hydrogen interstitial (H_i) in a-In-Ga-Zn-O with In:Ga:Zn = 2:2:1, Fermi level at the conduction band edge, relative to ½H2 by DD-PBE0 (remark: a learned potential made the glass; not checked against measurements; some of its traps are shallow in r2SCAN, and may ionise in a larger cell) => SD of E_form over sites (charge state -1) 0.48 eV
reaction Cu(hfac)(cod)* + H* → Cu(cod)* + Hhfac* on Cu(111), Hhfac: hexafluoroacetylacetone (enol), cod: 1,5-cyclooctadiene, hfac: hexafluoroacetylacetonate by harmonic transition-state theory on r2SCAN+rVV10//rev-vdW-DF2 (remark: the same calculation in rev-vdW-DF2 missed its lab check on barriers; DFT didn't follow the whole path) => log10 k_fwd (s⁻¹ per site, unit coverages) at 200 °C 6.9, log10 k_fwd (s⁻¹ per site, unit coverages) at 300 °C 8.2, log10 k_fwd (s⁻¹ per site, unit coverages) at 400 °C 9.1
reaction AlH2(Cp)* → AlH2* + (Cp)* on Al/Ir-terminated IrAl(110) by harmonic transition-state theory on rev-vdW-DF2 (remark: this method missed its lab check on barriers; a bond is so stretched that an adsorbate may be little more than its pieces; the barrier may be far too high, as the path may not begin at the reactant's lowest pose) => base-10 logarithm of the forward reaction rate constant in s⁻¹ at 200 °C -4.5, base-10 logarithm of the forward reaction rate constant in s⁻¹ at 300 °C -1.5, base-10 logarithm of the forward reaction rate constant in s⁻¹ at 400 °C 0.6, log10 of the backward rate constant in site⁻¹ s⁻¹ at 300 °C and unit coverages -0.6
a-InGaZnO4 (cooling rate 270 K/ps), In atom (bonded to 6 O at 2.08 to 2.53 Å), pristine structure from quench run 2 by r2SCAN with semicore states (remark: such values missed their lab check, which had only other elements; a learned potential made the glass) => QCC C_Q for In-115 -243 MHz
a free-standing (110) film of 6 cation layers cut from tetragonal (P42/nmc) HfO2, indexed on a 3.6 × 3.6 × 5.2 Å cell, 1×2 cell, bare, held to its symmetry by r2SCAN+rVV10 (remark: not checked against measurements; keeps its phase only while its symmetry is held) => effective coordination number (ECoN) of cation layer 1, counted from the surface (average of the two surfaces) 5.4, effective coordination number (ECoN) of cation layer 2, counted from the surface (average of the two surfaces) 6.3, effective coordination number (ECoN) of cation layer 3, counted from the surface (average of the two surfaces) 6.8
the aqueous cleavage of the Si-C bond of Si(OH)3-CH2SiH3 (a cluster model of SiC or SiCO) by HF2⁻, 6 further explicit waters, etchant at 1 mol/L, associative path by ωB97M-V/C-PCM//B3LYP-D4 (remark: this method missed its lab check) => ΔG of the reactant complex vs. separated reactants (25 °C) 16.9 kJ mol⁻¹, ΔG‡(TS1) vs. separated reactants (Si–F formation, 25 °C) 74.8 kJ mol⁻¹, ΔG(INT) vs. separated reactants (adduct, 25 °C) 55.5 kJ mol⁻¹, relative Gibbs energy of TS2 at 25 °C (Si-C cleavage and 3 H transfers, separated reactants = 0) 146.5 kJ mol⁻¹, ΔG of the product complex vs. separated reactants (25 °C) -82.9 kJ mol⁻¹
the gas-phase dissociation H2SO4⁺ → HOSO3 + H⁺, parent molecule: sulfuric acid by ωB97M-V//ωB97X-D3(BJ) (remark: not checked against measurements) => dissociation energy (T = 0 K) 6.75 eV
gaseous CaBr2, name: calcium dibromide by ωB97X-D3(BJ) => charge on the Ca atom from Hirshfeld population analysis (HPA) 0.82 e, Hirshfeld partial charge on each bromine atom -0.41 e
an O vacancy in amorphous In-Ga oxide (In:Ga = 3:1), 180-atom sample no. 5, Fermi level at the conduction band minimum, against ½O2 by HISS (remark: a learned potential made the glass; not checked against measurements) => E_f at the most stable site (q = 0) 2.67 eV
bilayer of WSSe (Se-W-S from the bottom) on WSSe (S-W-Se from the bottom) midway between AbA BcB and AbA CaC stacking, stacking listed bottom to top, anions in uppercase, under an out-of-plane electric field D/ε0, positive pointing up, fixed atomic positions by r2SCAN+rVV10 (remark: not checked against measurements) => total energy relative to the AbA BcB configuration in an applied out-of-plane field of 2 V/nm 12.31 meV per unit cell
gas-phase dissociation GaMe2(OAc)⁺ → GaMe(OAc)⁺ + CH3 by ωB97M-V//ωB97X-D3(BJ) (remark: not checked against measurements) => dissociation energy (T = 0 K) 0.68 eV
Nb4N3 (No. 139), point defect Al_N, lowest-energy inequivalent site by RPBE on r2SCAN geometries (remark: not checked against measurements) => heat of solution of aluminum (references: bulk Al, N2) 6.56 eV
wurtzite-type AlN with gadolinium substituted on 33.3% of the cation sites, (0001) film, εxx = εyy = -1%, single SQS cell (Al32Gd16N48) by LDA (remark: not checked against measurements) => longitudinal acoustic velocity along c (open circuit) 6.87 km s⁻¹
gas-phase dissociative ionization e⁻ + HfCpCl → HfCp + Cl⁺ + 2 e⁻ by r2SCAN-D4//ωB97X-D3(BJ) (remark: not checked against measurements; a ground state's spin is unsure) => Eth (thermochemical, 0 K) 18.61 eV
La2Si2O7 (amorphous), reaction La-O + H2O → La-OH + H-O of one molecule with one La-O bond, attack on the La of an LaO6 unit at one 2.16 Å bond chosen for a low saddle point, leaving O shared by 3 La at 127° and 138° to that bond by transition-state theory on r2SCAN+rVV10 (remark: not checked against measurements; a learned potential made the glass; other bonds change too; the search is unsure in glasses with a metal; the attacked bond doesn't fully break; a higher saddle may lie on the way; no tunnelling or back reaction) => log10 rate coefficient (s⁻¹, molecule already at the bond, 400 °C) 9.4, common logarithm of the rate per bond in s⁻¹ at sorption equilibrium with 1 bar of gas at 400 °C 9.4, log10 rate coefficient (s⁻¹, molecule already at the bond, 900 °C) 11.1, common logarithm of the rate per bond in s⁻¹ at sorption equilibrium with 1 bar of gas at 900 °C 8.5
CuCl + CH3CH2I → Cu(C2H5)ClI (gas phase, oxidative addition) by PW6B95-D3(BJ)//ωB97X-D3(BJ) (remark: the same calculation in ωB97M-V missed its lab check on activation energies; a lower saddle may exist; backside and radical paths weren't searched) => enthalpic barrier at 298 K from infinitely separated reactants along the triplet reaction path 168.1 kJ mol⁻¹
free pair of neutral zinc and cesium atoms, spin-polarized (unrestricted), lowest state found by scalar-relativistic r2SCAN => expectation value of S² at a separation of 2.2 Å 0.76, expectation value of S² at a separation of 2.4 Å 0.76, expectation value of S² at a separation of 2.6 Å 0.76, expectation value of S² at a separation of 2.8 Å 0.76, expectation value of S² at a separation of 3 Å 0.75, expectation value of S² at a separation of 3.25 Å 0.75
amorphous InGaZnO_x (In/Ga/Zn molar ratio 3/1/2), O atom (bonded to 1 In, 1 Ga and 1 Zn; to 2 In, 1 Ga and 1 Zn without the defect; 2.85 Å from the defect) at an O vacancy (charge 0; the missing O was bonded to 1 In, 2 Ga and 1 Zn; nearest metals In at 1.7 Å, Ga at 2.0 Å, Zn at 2.1 Å, Ga at 2.2 Å and In at 3.7 Å) by LAK on r2SCAN geometries (remark: such values missed their lab check; a learned potential made the glass; it may ionize in a larger cell; the sign means little, as η is near 1) => ¹⁷O quadrupolar coupling constant C_Q 4.27 MHz
carbon adatom on the (110) face of RhAl with both aluminum and rhodium in the terminating layer by optB88-vdW//rev-vdW-DF2 (remark: the same calculation in rev-vdW-DF2 missed its lab check) => energy of formation from CH4(g) and H2(g) 2.81 eV
pristine ruthenium (0001) substrate, C atom (in C8H24N4Ta; bonded to 3 H and N; one of 8 alike) of the adsorbed product of the step Ta(NMe2)5 → Ta(NMe2)4* + NMe2*, adsorbate coverage of 0.99 per nm² by PBEsol ΔSCF on r2SCAN+rVV10 geometries (remark: not checked against measurements; the product may have lower forms) => C 1s binding energy shift relative to C bonded to 3 H and N in gas-phase Ta(NMe2)5, with the work function of the adsorbate-free surface added 0.12 eV
clean NiAl(110) slab, O atom (bonded to H and O, and to Al of the surface) of intact adsorbed H2O2, adsorbate coverage of 1.08 per nm² by r2SCAN ΔSCF on r2SCAN+rVV10 geometries (remark: its lab check passed, but had no case like this; at best metastable, as a reacted form is lower) => O 1s XPS peak position on a Fermi-referenced binding-energy scale calibrated with one measured line 533.35 eV
porous organosilicate glass (SiCOH) with two methyl groups to three Si (modelled as Si27C18O45H54), reaction Si-CH3 + NH3 → Si-NH2 + CH4 of one molecule with one Si-CH3 bond, at one 1.84 Å bond picked for a low transition state and for a low product, with the attacked Si bonded to 3 O and 1 C, and the leaving C to 3 H and 1 Si at angles of 111°, 111° and 111° to the bond by transition-state theory on r2SCAN+rVV10 (remark: not checked against measurements; the glass is a bond-switching model; may be several orders of magnitude too high; no tunnelling or back reaction) => log10 rate coefficient (s⁻¹, molecule already at the bond, 25 °C) -26.8, common logarithm of the rate per bond in s⁻¹ at sorption equilibrium with 1 bar of gas at 25 °C -27.1
La2CuGe6 (No. 38), crystal structure from r2SCAN, cell edges b, a, c in order of increasing length by r2SCAN+SOC => (ρ₀λ)_a, constant mean free path 22.5 ×10⁻¹⁶ Ω m², ρλ along the b axis at constant λ 19.2 ×10⁻¹⁶ Ω m², c-axis ρ₀λ figure of merit in the constant-mean-free-path approximation 49.9 ×10⁻¹⁶ Ω m², ρ×λ figure of merit (constant mean free path, from the isotropic average of the conductivity tensor) 25.7 ×10⁻¹⁶ Ω m²
bixbyite In2O3 (Ia-3), Ni on In's site, in its lowest form at each charge by r2SCAN (remark: the supercell may bias an open shell's anisotropy; not checked against measurements) => minimum principal component of the elastic dipole tensor, charge state -1, Fermi level at the valence band maximum (positive for expansion) -6.0 eV, intermediate principal value of the elastic dipole tensor (positive = expansive) for charge state -1, Fermi level at the VBM -6.0 eV, largest eigenvalue of the defect force-dipole tensor at charge -1, with the Fermi level at the valence band edge (positive when the defect expands the lattice) -5.4 eV
monoclinic (P21/c) HfO2 with Ga on 12.5% of the cation sites and Nb on 12.5% of the cation sites, stress-free, one quasi-random Hf24Ga4Nb4O64 cell by r2SCAN => average clamped static dielectric constant 20.1, smallest principal component of the clamped static dielectric tensor 16.7, intermediate principal low-frequency dielectric constant at constant strain, ionic plus electronic 20.8, largest eigenvalue of the static dielectric tensor at fixed strain 22.9
D023 HfAl3 by rev-vdW-DF2 => nearest-neighbor Al-Al distance 2.819 Å, shortest Al-Hf interatomic distance 2.820 Å
clean RuAl(110) slab, surface Al atom (bonded to 6 Ru and 4 Al, and to Ta of the adsorbate; 0.1 Å below the adsorbate-free surface's top heavy atom; one of 2 alike) beside intact adsorbed Ta(NMe2)5, adsorbate coverage of 1.00 per nm² by r2SCAN+rVV10 (remark: at best metastable, as a reacted form is lower) => d_min(Al–Ru) 2.51 Å, maximum bond distance r_max(Al–Ru) 2.64 Å, smallest bonded Al–Al distance 2.85 Å, Al-Al bond length (max) 2.97 Å, substrate–adsorbate bond distance d(Al–Ta) 3.17 Å
dissociative ionization of gaseous Se(SH)2 to Se(SH)⁺ + SH + 2e⁻ by electron impact by B2GP-PLYP-D3(BJ)//ωB97X-D3(BJ) (remark: not checked against measurements; a ground state's spin is unsure) => Eth (thermochemical, 0 K) 11.13 eV
pristine iridium (111) substrate, C atom (bonded to 3 H and O) of intact adsorbed SiMe3(OMe), adsorbate coverage of 0.98 per nm² by r2SCAN ΔSCF on r2SCAN+rVV10 geometries (remark: its lab check passed, but had no case like this) => C 1s XPS peak position on a Fermi-referenced binding-energy scale calibrated with one measured line 285.62 eV
the reaction CFCOH* → CFCO* + H* on Rh(211) by optB88-vdW//rev-vdW-DF2 (remark: not checked against measurements) => reaction energy for separately adsorbed reactants and products -0.28 eV
wurtzite AlN with Be on 8.33% of the cation sites and Sn on 8.33% of the cation sites, stress-free, one quasi-random Al40Be4Sn4N48 cell by LDA (remark: the same calculation in r2SCAN+rVV10 missed its lab check) => ion-clamped dielectric constant perpendicular to c 4.76, high-frequency relative permittivity ε∞ along c 5.07
reaction PhEt* + O* → cyclo[C(CHCH3)CHCHCHCHCH]* + OH* on Mo(110), PhEt: ethylbenzene by harmonic transition-state theory on rev-vdW-DF2 (remark: this method missed its lab check on barriers) => log10 k_fwd (s⁻¹ per site, unit coverages) at 200 °C 0.4, log10 k_fwd (s⁻¹ per site, unit coverages) at 300 °C 2.4, log10 k_fwd (s⁻¹ per site, unit coverages) at 400 °C 3.9, log10 of the backward rate constant in site⁻¹ s⁻¹ at 300 °C and unit coverages 6.5